Simulation summary

At the WC level, Se substituting for Te (site 1 of 2) in InSbTe2 (R3m) (1 in 14) (remark: doubtful: it includes the strain energy of another functional's geometry) shows an energy of substitution of -0.23 eV. At the DFT-r2SCAN level, the (110) face of ZrPbO₄ (I4₁/a, No. 88) (3.7 Å thick film) shows a CBM depth below vacuum of 5.64 eV. According to DFT-r2SCAN, the (110) surface of Fe5Pt4Pd (P2/m) (6.9 Å film) has a vacuum work function of 4.60 eV. At the HSEsol+SOC level, a (101̄0)-oriented slab of AuGa (thickness ~10 Å, Si replacing the outermost Ga atoms) (remark: doubtful) shows an average DOS within approximately ±0.2 eV of the Fermi level of 0.285 states/eV per atom. At the MACE-MPA-0+D3(BJ) (machine-learned potential) level, a neutral O vacancy (4-fold site) in Sr2InSbO6 (C2/m) (30-atom cell, from the pure elements) shows a formation enthalpy of 4.11 eV. According to DFT-HSE06, Mo₄AlSi₃Ge₄ (Imm2, No. 44) (remark: doubtful: it includes the strain energy of another functional's geometry) has a mixing energy relative to MoAlGe and MoSiGe in the I4mm structure of -16.33 meV/atom. At the rev-vdW-DF2 level, In₂TeS₄ (C2/m, No. 12) shows a reciprocal of the direction-averaged inverse hole effective mass of 0.700 m_0. According to DFT-HSE06, the (100) face of Cs₄RuO₄ (I4/m, No. 87) (17.0 Å thick film) (remark: not the ground state) has a largest single-site spin moment (m_max) of 1.172 μB. According to SOGGA11, a neutral H interstitial in Sc4O5 (I4/m) (36-atom cell, Sc-rich) (remark: doubtful: it includes the strain energy of another functional's geometry) has a formation enthalpy of 1.41 eV. At the BEEF-vdW level, Ca₃ZnAl₃Ge₂ (P6̄2m, No. 189) (remark: doubtful: it includes the strain energy of another functional's geometry) shows a heat of formation of -0.43 eV per atom. At the r²SCAN+D3(BJ) level, a nanosheet of AlPSiS (P3m1, No. 156) (number of layers: 1) (remark: doubtful) shows a CBM depth below vacuum of 4.28 eV. At the DFT-r2SCAN level, the (100) face of Ga₃Al₂P₅ (C2, No. 5) (8.6 Å thick film) shows a valence band maximum below the vacuum level of 5.01 eV.